Computed values

a-InGaZnO<sub>4</sub> obtained at a quenching rate of 3 K ps⁻¹, O atom (bonded to 1 In, 1 Ga and 1 Zn; 3.46 Å from the defect) at an O vacancy holding two H (charge 0; as two H on metals; the missing O was bonded to 2 In and 1 Ga; nearest metals Ga at 1.9 Å, In at 2.0 Å, In at 2.5 Å, Zn at 3.1 Å and Ga at 3.4 Å)
functional: DFT-r2SCAN
remark: such values missed their lab check; a learned potential made the glass
nuclear quadrupole coupling constant C_Q of ¹⁷O: 3.45 MHz
electric-field-gradient (EFG) asymmetry η: 0.79

amorphous indium gallium zinc oxide with an atomic ratio of In:Ga:Zn = 1:1:4, O atom (bonded to 2 In, 1 Ga and 1 Zn; 3.98 Å from the defect) at an O vacancy (charge 0; the missing O was bonded to 1 In and 3 Zn; nearest metals Zn at 1.5 Å, Zn at 1.7 Å, In at 1.9 Å, Zn at 2.5 Å and Zn at 3.6 Å)
functional: DFT-r2SCAN
remark: such values missed their lab check; a learned potential made the glass
nuclear quadrupole coupling constant C_Q of ¹⁷O: -3.06 MHz
electric-field-gradient (EFG) asymmetry η: 0.39

amorphous indium gallium zinc oxide with an atomic ratio of In:Ga:Zn = 2:2:1, O atom (bonded to 1 In, 1 Ga and 2 Zn at 1.90 to 2.22 Å), pristine, quenched model 7
functional: HSE06 on r2SCAN geometries
remark: such values missed their lab check; a learned potential made the glass
nuclear quadrupole coupling constant C_Q of ¹⁷O: 1.24 MHz

amorphous indium gallium zinc oxide with an atomic ratio of In:Ga:Zn = 5:1:6, O atom (bonded to 2 In and 2 Zn; 3.46 Å from the defect) at an O vacancy (charge 0; the missing O was bonded to 2 In and 2 Zn; nearest metals Zn at 1.7 Å, In at 1.8 Å, In at 2.0 Å, Zn at 2.4 Å and Zn at 3.1 Å)
functional: LAK on r2SCAN geometries
remark: such values missed their lab check; a learned potential made the glass
nuclear quadrupole coupling constant C_Q of ¹⁷O: 2.55 MHz

amorphous indium gallium zinc oxide with an atomic ratio of In:Ga:Zn = 1:1:2, O atom (bonded to 2 Ga and 1 Zn; 2.65 Å from the defect) at an O vacancy (charge +2; the missing O was bonded to 2 Ga and 1 Zn; nearest metals Zn at 1.9 Å, Ga at 2.2 Å, Zn at 2.5 Å, Zn at 2.6 Å and Ga at 2.9 Å)
functional: HSE06 on r2SCAN geometries
remark: such values missed their lab check; a learned potential made the glass; includes a lasting rearrangement of the glass
nuclear quadrupole coupling constant C_Q of ¹⁷O: 4.86 MHz

amorphous indium gallium zinc oxide with an atomic ratio of In:Ga:Zn = 3:2:1, O atom (bonded to 2 In and 1 Ga; to 3 In and 1 Zn without the defect; 2.42 Å from the defect) at an O vacancy (charge +2; the missing O was bonded to 2 In and 2 Ga; nearest metals In at 2.2 Å, Ga at 2.2 Å, Ga at 2.3 Å, In at 2.4 Å and In at 3.0 Å)
functional: DFT-r2SCAN
remark: such values missed their lab check; a learned potential made the glass; includes a lasting rearrangement of the glass
nuclear quadrupole coupling constant C_Q of ¹⁷O: 4.73 MHz
electric-field-gradient (EFG) asymmetry η: 0.49

amorphous Ga-Zn oxide (Ga:Zn = 2:1), O atom (bonded to 3 Ga; 2.97 Å from the defect) at interstitial H (charge -1; as H on metal; nearest metals Zn at 1.6 Å, Zn at 1.7 Å, Zn at 2.4 Å, Zn at 2.8 Å and Ga at 3.5 Å)
functional: HSE06 on r2SCAN geometries
remark: such values missed their lab check; a learned potential made the glass; usually not the lowest form at this charge; includes a lasting rearrangement of the glass
nuclear quadrupole coupling constant C_Q of ¹⁷O: 5.18 MHz

amorphous InGaO_x (In/Ga = 1/1), O atom (bonded to 3 Ga; 3.75 Å from the defect) at interstitial H (charge -1; as a hydroxyl; nearest metals Ga at 2.4 Å, Ga at 2.5 Å, Ga at 2.5 Å, Ga at 2.8 Å and In at 2.9 Å)
functional: DFT-r2SCAN
remark: such values missed their lab check; a learned potential made the glass; it may ionize in a larger cell; metals trap two of the electrons, and in HSE06 such forms are almost never as stable as charge +1; includes a lasting rearrangement of the glass
nuclear quadrupole coupling constant C_Q of ¹⁷O: 4.65 MHz
electric-field-gradient (EFG) asymmetry η: 0.42

amorphous indium gallium zinc oxide with an atomic ratio of In:Ga:Zn = 1:2:1, O atom (bonded to 2 In, 1 Ga and 1 Zn; 3.83 Å from the defect) at an O vacancy holding one H (charge -1; as H on metal; the missing O was bonded to 2 In and 1 Ga; nearest metals Ga at 1.6 Å, In at 1.9 Å, In at 2.3 Å, In at 3.2 Å and Zn at 3.3 Å)
functional: DFT-r2SCAN
remark: such values missed their lab check; a learned potential made the glass; metals trap two of the electrons, and in HSE06 such forms are almost never as stable as charge +1
nuclear quadrupole coupling constant C_Q of ¹⁷O: -3.66 MHz
electric-field-gradient (EFG) asymmetry η: 0.77

amorphous In-Zn oxide (In:Zn = 1:3), O atom (bonded to 2 In and 2 Zn at 1.96 to 2.15 Å), defect-free, quenched sample 3
functional: HSE06 on r2SCAN geometries
remark: such values missed their lab check; a learned potential made the glass
nuclear quadrupole coupling constant C_Q of ¹⁷O: 2.25 MHz

amorphous indium gallium zinc oxide with an atomic ratio of In:Ga:Zn = 2:1:1, O atom (bonded to 4 In at 2.13 to 2.38 Å), pristine, quenched model 7
functional: r2SCAN with semicore states
remark: such values missed their lab check; a learned potential made the glass; the sign means little, as η is near 1
nuclear quadrupole coupling constant C_Q of ¹⁷O: 0.86 MHz

amorphous indium gallium zinc oxide with an atomic ratio of In:Ga:Zn = 4:2:3, O atom (bonded to 2 In, 1 Ga and 1 Zn; 3.22 Å from the defect) at interstitial H (charge -1; as H on metal; nearest metals In at 1.8 Å, Zn at 2.3 Å, In at 2.8 Å, Zn at 3.0 Å and Zn at 3.1 Å)
functional: HSE06 on r2SCAN geometries
remark: such values missed their lab check; a learned potential made the glass; usually not the lowest form at this charge
nuclear quadrupole coupling constant C_Q of ¹⁷O: 1.82 MHz

amorphous In-Zn oxide (In:Zn = 1:1), O atom (bonded to 3 In and 1 Zn; 3.94 Å from the defect) at interstitial H (charge -1; as a hydroxyl; nearest metals Zn at 2.4 Å, Zn at 2.5 Å, In at 2.5 Å, In at 2.6 Å and In at 2.7 Å)
functional: DFT-r2SCAN
remark: such values missed their lab check; a learned potential made the glass; it may ionize in a larger cell; metals trap two of the electrons, and in HSE06 such forms are almost never as stable as charge +1; includes a lasting rearrangement of the glass
nuclear quadrupole coupling constant C_Q of ¹⁷O: 2.79 MHz
electric-field-gradient (EFG) asymmetry η: 0.77

amorphous indium gallium zinc oxide with an atomic ratio of In:Ga:Zn = 1:3:6, O atom (bonded to 4 Zn; 3.51 Å from the defect) at an O vacancy holding one H (charge +1; as H on metal; the missing O was bonded to 2 Ga and 2 Zn; nearest metals Ga at 1.8 Å, Ga at 2.3 Å, Zn at 2.3 Å, Zn at 2.5 Å and Zn at 3.2 Å)
functional: HSE06 on r2SCAN geometries
remark: such values missed their lab check; a learned potential made the glass
nuclear quadrupole coupling constant C_Q of ¹⁷O: -2.06 MHz

amorphous indium gallium zinc oxide with an atomic ratio of In:Ga:Zn = 3:1:1, O atom (neighbours Ga at 1.94 Å (which has 4 O), In at 2.07 Å (5 O), In at 2.24 Å (5 O), In at 2.39 Å (6 O); 2.27 Å from the defect) at an O vacancy holding one H (charge +1; as H on metal; the missing O was bonded to 2 In and 1 Ga; nearest metals Ga at 1.6 Å, In at 2.2 Å, In at 2.6 Å, In at 3.2 Å and In at 3.6 Å)
functional: LAK on r2SCAN geometries
remark: such values missed their lab check; a learned potential made the glass
nuclear quadrupole coupling constant C_Q of ¹⁷O: 2.31 MHz
electric-field-gradient (EFG) asymmetry η: 0.54

amorphous indium gallium zinc oxide with an atomic ratio of In:Ga:Zn = 1:3:2, O atom (bonded to 2 Ga and 1 Zn; 3.70 Å from the defect) at interstitial H (charge -1; as a hydroxyl; nearest metals Zn at 2.5 Å, In at 2.7 Å, Ga at 2.8 Å, In at 2.8 Å and In at 3.0 Å)
functional: HSE06 on r2SCAN geometries
remark: such values missed their lab check; a learned potential made the glass; metals trap two of the electrons, and in HSE06 such forms are almost never as stable as charge +1; includes a lasting rearrangement of the glass
nuclear quadrupole coupling constant C_Q of ¹⁷O: 5.53 MHz